## AgScZrSe4 in Imma, #74, at 300 K
r2SCAN+rVV10 results
heat-carrier mean free path (median): 37 nm
thermal-conductivity-weighted median phonon group velocity: 1.8 km s⁻¹
median phonon scattering time for heat-carrying modes: 18 ps

## PrZr2F11 in Ibam, #72, at 300 K
DFT-r2SCAN results
heat-carrier mean free path (median): 2.1 nm
thermal-conductivity-weighted median phonon group velocity: 2.1 km s⁻¹
median phonon scattering time for heat-carrying modes: 1.1 ps